Calculated properties

According to PET-OMat-S (machine-learned potential), W2Co3Al (Cmmm) (-3.6% biaxial strain in the (001) plane, other dimensions held) has an energy relative to the unstrained cell of 58.94 meV/atom and a mean in-plane stress, positive in tension of -22.59 GPa.